rev-vdW-DF2 predicts that the dissociation of BH$_2$N(C(CH$_3$)(NCH(CH$_3$)$_2$))(CH(CH$_3$)$_2$)* into iPr-amd* and BH$_2$* on the Cu(111) surface (iPr-amd: N,N'-diisopropylacetamidinate) has a transition-state B–N bond length for the bond being broken of 2.58 Å, a magnitude of the TS imaginary frequency with the slab atoms held fixed of 89 cm⁻¹, a Q$_{ads}$^TS (Bader, net) of -0.56 e and a ZPE(TS) − ZPE(reactant state) of -0.10 eV.